First-principles data

DFT-r2SCAN predicts that Cu_Ga at the Ga core of the 30° Shockley partial dislocation in gallium phosphide (F4̄3m, cubic) (Burgers vector 1/6⟨112⟩, line along ⟨110⟩, glide plane (111), core structure: glide set, with its core atoms paired along the line, one defect per 15.4 Å of line) has a distance between copper and its closest atom in the bulk, charge -2 of 2.26 Å and a net charge on the copper atom from Löwdin population analysis, for the bulk defect with total charge -2 of 0.78 e. DFT-r2SCAN gives Cu_Ga at the Ga core of the perfect 60° dislocation in gallium arsenide (F4̄3m, cubic) (Burgers vector 1/2⟨110⟩, line along ⟨110⟩, glide plane (111), core structure: glide set, with a 5/7 ring and a single period, one defect per 16.0 Å of line) a nearest-neighbor distance of Cu at the dislocation core, charge state 0 of 2.41 Å, a Löwdin atomic charge of Cu at the dislocation core (defect charge state 0) of 0.79 e, a distance of the lowest-energy site from the dislocation core centre, charge state 0 of 0.9 Å and an excess Voronoi cell volume in the defect-free core at its preferred segregation site (charge state 0) of 16.6 %. DFT-PBEsol predicts that W-site Cu at an edge dislocation with b ∥ ⟨100⟩ in tungsten (Im3̄m, cubic) (b = ⟨100⟩, line direction ⟨011⟩, slip plane (011), defect spacing of 8.9 Å along the line) has a distance between Cu and its closest neighboring atom at the core of 2.50 Å, a Löwdin atomic charge of Cu at the dislocation core of 0.66 e, a distance from the dislocation core center to the most stable site of 1.7 Å and a ΔV/V (Voronoi) of its most favorable site in the clean core of -5.7 %. DFT-r2SCAN gives Cu interstitial at the P-core 90° Shockley partial dislocation in indium phosphide (F4̄3m, cubic) (Burgers vector 1/6⟨112⟩, line along ⟨110⟩, glide plane (111), core structure: glide set, with the double-period reconstruction, one defect per 16.7 Å of line) a nearest-neighbor distance of Cu at the dislocation core, charge state -1 of 2.15 Å, a Löwdin atomic charge of Cu at the dislocation core (defect charge state -1) of 0.69 e, a distance of the lowest-energy site from the dislocation core centre, charge state -1 of 1.1 Å and an excess Voronoi cell volume in the defect-free core at its preferred segregation site (charge state -1) of -0.2 %.